Compound, Symmetry, Case, Theory, Remark, Result
iridium(IV) oxide, P4₂/mnm, "rutile-type structure, in tension along [110], other stresses relaxed", r²SCAN, past the first instability in r2SCAN, deformation energy ΔE at 15% strain in tension 237.0 meV per atom; deformation energy ΔE at 16.3% strain in tension 268.8 meV per atom; deformation energy ΔE at 17.5% strain in tension 299.0 meV per atom; deformation energy ΔE at 18.8% strain in tension 329.2 meV per atom; deformation energy ΔE at 20% strain in tension 357.8 meV per atom
zinc telluride, F-43m, "in tension along [100], other stresses relaxed", r²SCAN, -, deformation energy ΔE at 1% strain in tension 0.4 meV per atom; deformation energy ΔE at 2.5% strain in tension 2.6 meV per atom; deformation energy ΔE at 5% strain in tension 10.5 meV per atom; deformation energy ΔE at 7.5% strain in tension 23.8 meV per atom; deformation energy ΔE at 10% strain in tension 42.5 meV per atom; deformation energy ΔE at 12.5% strain in tension 66.7 meV per atom
tungsten monocarbide, P-6m2, "WC-type structure, in biaxial tension in (10-10), equal strains in the plane, free along its normal", r²SCAN, -, E_strain at 0.8% biaxial strain 3.8 meV per atom; E_strain at 2% biaxial strain 23.0 meV per atom; E_strain at 4% biaxial strain 88.1 meV per atom; E_strain at 6% biaxial strain 189.3 meV per atom; E_strain at 8% biaxial strain 320.7 meV per atom; E_strain at 10% biaxial strain 476.5 meV per atom
gallium monoarsenide, F-43m, "ordered alloy with Bi substituting for 1 of 8 As atoms, neutral Ga8As7Bi cell of symmetry F-43m, in shear on (111) along [11-2], other stresses relaxed", r²SCAN, -, energy increase ΔE relative to the unsheared crystal at 1.4% shear strain 0.5 meV per atom; energy increase ΔE relative to the unsheared crystal at 3.5% shear strain 3.3 meV per atom; energy increase ΔE relative to the unsheared crystal at 7% shear strain 12.2 meV per atom; energy increase ΔE relative to the unsheared crystal at 10.5% shear strain 26.3 meV per atom; energy increase ΔE relative to the unsheared crystal at 14% shear strain 44.7 meV per atom; energy increase ΔE relative to the unsheared crystal at 17.5% shear strain 66.7 meV per atom
common salt, Fm-3m, "in tension along [111], other stresses relaxed", r²SCAN, past the first instability in r2SCAN, deformation energy ΔE at 52.5% strain in tension 572.3 meV per atom; deformation energy ΔE at 55% strain in tension 616.4 meV per atom; deformation energy ΔE at 57.5% strain in tension 661.0 meV per atom; deformation energy ΔE at 60% strain in tension 705.9 meV per atom
elemental ruthenium, P6₃/mmc, "ordered alloy with Mo substituting for 1 of 16 Ru atoms, neutral Ru15Mo cell of symmetry P-6m2, in tension along [0001], other stresses relaxed", r²SCAN, -, deformation energy ΔE at 11% strain in tension 236.4 meV per atom; deformation energy ΔE at 11.4% strain in tension 249.7 meV per atom; deformation energy ΔE at 11.8% strain in tension 263.4 meV per atom; deformation energy ΔE at 12.5% strain in tension 289.2 meV per atom
germanium, Fd-3m, "ordered alloy with Se substituting for 1 of 16 Ge atoms, neutral Ge15Se cell of symmetry F-43m, in shear on (111) along [11-2], other stresses relaxed", r²SCAN, -, energy increase ΔE relative to the unsheared crystal at 1.4% shear strain 0.3 meV per atom; energy increase ΔE relative to the unsheared crystal at 3.5% shear strain 2.2 meV per atom; energy increase ΔE relative to the unsheared crystal at 7% shear strain 7.7 meV per atom; energy increase ΔE relative to the unsheared crystal at 10.5% shear strain 16.0 meV per atom; energy increase ΔE relative to the unsheared crystal at 14% shear strain 26.9 meV per atom; energy increase ΔE relative to the unsheared crystal at 17.5% shear strain 40.4 meV per atom
ZnS, F-43m, "in tension along [100], other stresses relaxed", r²SCAN, -, deformation energy ΔE at 30% strain in tension 384.0 meV per atom